In4Ga2As3PSb2 (P1) | DFT-r2SCAN | density 5.424 g/cm³ | mean distance to the nearest neighbour 2.529 Å | lattice constant a 7.431 Å | lattice constant b 7.439 Å | lattice constant c 7.439 Å | mean distance from As to its 4 nearest neighbours 2.591 Å
Ca2SnTe3 (P-3m1) | DFT (LDA) | volume 30.4 Å³ per atom